DFT results

Q: What does PBEsol give for rhombohedral rubidium hexafluoroantimonate (R3̄, #148)?
A: The lowest q = 0 optical phonon frequency ν_opt (minus sign if imaginary) is 62.72 1/cm.

When MgTiO3 (geikielite (hexagonal), R-3) is measured, the refractive index is 2.19 (mean index).
Q: What does PBE give for cubic perovskite magnesium titanate?
A: The lowest q = 0 optical phonon frequency ν_opt (minus sign if imaginary) is -249.8 1/cm, the average ε_∞ is 6.416, the static refractive index n(0) averaged over directions is 2.533 and the double refraction (n_e − n_o) is 0.000.

Q: What does PET-OMat-S (machine-learned potential) give for cubic W₂CoGa (Fm3̄m, #225)?
A: The lowest q = 0 optical phonon frequency ν_opt (minus sign if imaginary) is 44.70 1/cm.

Task: estimate the PET-MAD-S 1.6 (machine-learned potential) result for tetragonal InSrN (P4₂/mmc, #131).
Answer: lowest q = 0 optical phonon frequency ν_opt (minus sign if imaginary) -206.6 1/cm